a-Si$_4$O$_5$N$_2$, reaction Si-O + HCl → Si-Cl + H-O of one molecule with one Si-O bond, in the final state after cleaving one typical 1.61 Å bond of a 167° Si–O–Si bridge, attacked Si center with 2 O and 2 N ligands, leaving O linked to 2 Si; r2SCAN+rVV10 (remark: a learned potential made the glass); Si(attacked)–O(leaving) distance 2.45 angstrom; Si–Cl distance (attacked atom to the molecule's Cl) 2.03 angstrom; distance between the Cl of the molecule and the transferred H 4.06 angstrom; distance between the leaving-group oxygen and the transferring hydrogen 0.97 angstrom
Si$_{42}$C$_{10}$O$_{64}$ model of amorphous silicon oxycarbide containing 9 at.% carbon and no hydrogen, reaction Si-O + HBr → Si-Br + H-O of one molecule with one Si-O bond, post-reaction structure for a 1.63 Å scissile bond chosen as representative, where the attacked silicon had 4 O ligands and the leaving oxygen bound 2 Si at 134° to the bond; r2SCAN+rVV10 (remark: the glass is a bond-switching model; the attacked bond doesn't fully break); Si(attacked)–O(leaving) distance 2.07 angstrom; Si–Br distance (attacked atom to the molecule's Br) 2.28 angstrom; distance between the Br of the molecule and the transferred H 2.93 angstrom; distance between the leaving-group oxygen and the transferring hydrogen 0.98 angstrom
a-La$_2$Si$_2$O$_7$, reaction Si-O + HCl → Si-Cl + H-O of one molecule with one Si-O bond, one 1.6 Å Si–O bond chosen for a low transition state, attacked Si bonded to 4 O, leaving O bonded to 1 Si and 2 La at 95° and 116° to the bond, in the product; r2SCAN+rVV10 (remark: a learned potential made the glass; other bonds change too; the molecule falls apart with no barrier; the attacked bond doesn't fully break); Si(attacked)–O(leaving) distance 1.69 angstrom; Si–Cl distance (attacked atom to the molecule's Cl) 2.65 angstrom; distance between the Cl of the molecule and the transferred H 2.49 angstrom; distance between the leaving-group oxygen and the transferring hydrogen 0.98 angstrom
a-Hf$_2$Si$_2$O$_5$N$_2$, reaction Si-O + HBr → Si-Br + H-O of one molecule with one Si-O bond, in the final state after cleaving one typical 1.67 Å bond of a 129° Si–O–Si bridge, attacked Si center with 2 O and 2 N ligands, leaving O linked to 2 Si; r2SCAN+rVV10 (remark: a learned potential made the glass; other bonds change too); Si(attacked)–O(leaving) distance 3.14 angstrom; Si–Br distance (attacked atom to the molecule's Br) 2.28 angstrom; distance between the Br of the molecule and the transferred H 2.27 angstrom; distance between the leaving-group oxygen and the transferring hydrogen 0.98 angstrom
organosilicate glass (SiCOH) with one methyl group to each Si (modelled as Si22C22O33H66), reaction Si-O + CH3OH → Si-OCH3 + H-O of one molecule with one Si-O bond, at one 1.62 Å bond picked as typical, with the attacked Si bonded to 3 O and 1 C, and the leaving O to 2 Si at an angle of 132° to the bond, in the product; r2SCAN+rVV10 (remark: the glass is a bond-switching model); Si(attacked)–O(leaving) distance 3.71 angstrom; Si–O distance (attacked atom to the molecule's O) 1.64 angstrom; distance between the O of the molecule and the transferred H 1.62 angstrom; distance between the leaving-group oxygen and the transferring hydrogen 0.98 angstrom
amorphous organosilica (SiCOH) with a quarter of its siloxane linkages replaced by Si-CH$_2$-Si (represented by Si$_{32}$C$_{16}$O$_{48}$H$_{32}$), reaction Si-O + H2S → Si-SH + H-O of one molecule with one Si-O bond, pre-reactive complex, one typical scissile bond (1.62 Å), attack at Si bearing 3 O and 1 C, leaving-group O attached to 2 Si, angle at O of 133°; r2SCAN+rVV10 (remark: the glass is a bond-switching model); Si(attacked)–O(leaving) distance 1.63 angstrom; Si–S distance (attacked atom to the molecule's S) 4.92 angstrom; distance between the S of the molecule and the transferred H 1.34 angstrom; distance between the leaving-group oxygen and the transferring hydrogen 2.94 angstrom